A neutral Ge-on-Si antisite (site 1 of 6) in GeSi5 (space group C2) (48-atom cell, Ge-rich) was studied in LDA (remark: doubtful: it includes the strain energy of another functional's geometry), where its ΔEf equals 0.0 eV.
TiPt4 (space group Imma) was studied in HSE06, where its theoretical band gap equals 0.0 eV.
A Ti substitutional on Hf (next to 10 Hf and 2 Si) in Hf8Si (space group I4/mmm) (1 in every 24 substituted) was studied in r2SCAN, where its substitution energy E_sub equals 0.0 eV.
A S substitutional on N (site 3 of 7) in ScGa3Al3N7 (space group Cm) (1 in every 21 substituted) was studied in r2SCAN, where its total spin magnetic moment of the cell equals 1 μB and its maximum local spin moment equals 0.089 μB.
Within r2SCAN, the (100) surface of Cs2TiClBr5 (space group I4mm) (14.9 Å film) is found to have a theoretical minimum direct band gap of 1.787 eV.
Within r2SCAN+SOC, InGaAl3Sb5 (space group Imm2) is found to have a me* of 0.10 mₑ.
A neutral Mo-on-Te antisite defect in Mo2S3Te (space group C2/m) (24 atoms per supercell) was studied in r2SCAN+rVV10, where its theoretical ε(lowest unoccupied) − ε(highest occupied) equals 0.143 eV.
AsSeCl (space group C2/m) was studied in PET-OMat-S+D3(BJ) (machine-learned potential) (remark: without LO-TO splitting), where its highest optical phonon frequency at Γ equals 270 cm-1.